Zn2Ni3SbO8 in P4332 by r2SCAN meta-GGA -> bulk modulus 179 GPa
MnFe₃Co₄ in No. 229 by r2SCAN meta-GGA -> bulk modulus 204 GPa
Li₉Ag₄ in No. 42 by r2SCAN meta-GGA -> bulk modulus 31 GPa
BaInAlTe4 in P4/nbm by r2SCAN+rVV10 -> bulk modulus 24 GPa